| Formula | Space group | Functional | Mean density of states in a window of roughly ±0.2 eV centred on EF [states/eV per atom] |
|---|---|---|---|
| Sc2ZnAl3 | R-3m | HSE03+SOC | 0.581 |